Calculated properties

Formula; Space group; Functional; Result
SnSi6; C2/m; DFT (r2SCAN); "mass density 3.14 g/cm^3; E_compound − E_competing phases 45 meV per atom; cohesive energy 4.42 eV per atom; D(E_F) 0.07 per eV per atom"
LaN₃Yb₂; P3̄m1; DFT (r2SCAN); "mass density 9.61 g/cm^3; E_compound − E_competing phases 72 meV per atom; cohesive energy 5.21 eV per atom; D(E_F) 0.20 per eV per atom"
MoO₅Sr₂; P4mm; DFT (r2SCAN); "mass density 4.49 g/cm^3; E_compound − E_competing phases 157 meV per atom; cohesive energy 5.61 eV per atom"
GaMn₃O₆; Ia3̄; r2SCAN+U; "mass density 5.29 g/cm^3; E_compound − E_competing phases -6 meV per atom"
O₅Sb₂Sn₂; P2₁/c; r2SCAN+rVV10; "mass density 6.80 g/cm^3; E_compound − E_competing phases 82 meV per atom; cohesive energy 4.46 eV per atom; D(E_F) 0.08 per eV per atom"
Cr₂O₉W₂; R3̄c; DFT (r2SCAN); "mass density 7.48 g/cm^3; E_compound − E_competing phases 36 meV per atom; cohesive energy 6.06 eV per atom"
Ge₃N₅Y; P2₁2₁2₁; DFT (r2SCAN); "mass density 5.38 g/cm^3; cohesive energy 4.94 eV per atom"
N₅Nb₂SrTi; P2₁/m; DFT (r2SCAN); "mass density 5.46 g/cm^3; E_compound − E_competing phases -25 meV per atom; D(E_F) 0.11 per eV per atom"
NdTa₂Zr₃; P3̄m1; DFT (r2SCAN); "mass density 9.48 g/cm^3; E_compound − E_competing phases 310 meV per atom; D(E_F) 1.37 per eV per atom"
C₂HfO₆; P2₁/c; r2SCAN+rVV10; "mass density 4.50 g/cm^3; E_compound − E_competing phases 14 meV per atom; cohesive energy 6.55 eV per atom"
Mo₂O₅Sn; P2₁/c; r2SCAN+rVV10; "mass density 6.25 g/cm^3; E_compound − E_competing phases 19 meV per atom; cohesive energy 5.68 eV per atom; D(E_F) 0.13 per eV per atom"
NiHfSe4; P-3m1; r2SCAN+rVV10; "mass density 6.99 g/cm^3; E_compound − E_competing phases 49 meV per atom; cohesive energy 4.63 eV per atom; D(E_F) 0.20 per eV per atom"
Co₃MgZn₂; P3m1; DFT (r2SCAN); "mass density 6.90 g/cm^3; E_compound − E_competing phases 35 meV per atom; cohesive energy 3.19 eV per atom; D(E_F) 0.41 per eV per atom"
AlRu₃Sb₄; P2/m; r2SCAN+rVV10; "mass density 8.74 g/cm^3; E_compound − E_competing phases 94 meV per atom; cohesive energy 4.68 eV per atom; D(E_F) 0.21 per eV per atom"
N₂TiZn; P3m1; DFT (r2SCAN); "mass density 5.54 g/cm^3; cohesive energy 4.95 eV per atom"
C₁₃F₄KNNi; P1; r2SCAN+rVV10; "mass density 2.14 g/cm^3; E_compound − E_competing phases 166 meV per atom; cohesive energy 6.35 eV per atom"